Computed values

| Crystal | Space group | Functional | Result | lab value |
|---|---|---|---|---|
| Sc5InN6 | P2/m | PET-MAD-S 1.6 (machine-learned potential) | shear modulus (Hill average) 145.4 GPa; Young's modulus (Hill average) 348.3 GPa; Poisson's ratio (Hill average) 0.197; longitudinal speed of sound in a polycrystal 8.701 km/s; transverse speed of sound in a polycrystal 5.343 km/s; elastic Debye temperature 777.6 K | - |
| B2 AgMg | Pm-3m | SCAN | elastic constant C44 56.69 GPa | C44 = 48 GPa (B2, single crystal, 298 K) |
| AgZn2GaS4 | Pmn21 | SevenNet-l3i5 (machine-learned potential) | shear modulus (Hill average) 22.90 GPa; Young's modulus (Hill average) 61.36 GPa; Poisson's ratio (Hill average) 0.340; longitudinal speed of sound in a polycrystal 4.694 km/s; transverse speed of sound in a polycrystal 2.314 km/s; elastic Debye temperature 279.5 K | - |
| TaWN2 | P3m1 | DFT-PBEsol | density of states within about 0.2 eV of the Fermi level 0.620 states/eV per atom | - |